| crystal | space group | method | optical dielectric constant | ionic contribution to the dielectric constant | refractive index n | refractive index anisotropy (Δn) | electronic zero-frequency reflectivity R(0) | electronic polarizability [Å³ per formula unit] |
|---|---|---|---|---|---|---|---|---|
| tetragonal Ba₂O₆TaV | I4/mmm | r2SCAN+U and HSE06 | 4.75 | 24.0 | 2.18 | 0.048 | 0.138 | 17.6 |